PET-MAD-S 1.6 (machine-learned potential) predicts that CdSe (Fm-3m) ((110) biaxial strain, ε = +2.4%) has an energy relative to the unstrained structure of 8.382 meV per atom and an average in-plane normal stress (+ tensile, − compressive) of 2.472 GPa.

PBEsol predicts that SC16 GaAs (Pa-3) (+2.25% biaxial strain in the (111) plane) has an energy relative to the unstrained structure of 8.823 meV per atom and an average in-plane normal stress (+ tensile, − compressive) of 2.951 GPa.